DFT results

We ran PET-OMat-S (machine-learned potential) on SnSi$_{2}$CGe$_{2}$ (space group Imm2) and found that its mean atomic volume is 19.5 A^3/atom.
We ran GGA-PBEsol on the (010) surface of β-gallium sesquiselenide (thickness t = 17.5 Å) and found that its ionisation energy is 5.37 eV.
When a neutral Ge vacancy (site 4 of 4) in SnSi4CGe4 (space group Cm) (30-atom cell) is calculated with GGA-PBEsol, the mean radial displacement of the defect's first coordination shell (positive outward) is -0.557 Å and the maximum host-atom displacement is 0.955 Å.
We ran GGA-PBEsol on the (010) surface of TaNSe (space group P21/c) (11.5 Å film) and found that its ionisation energy is 5.90 eV.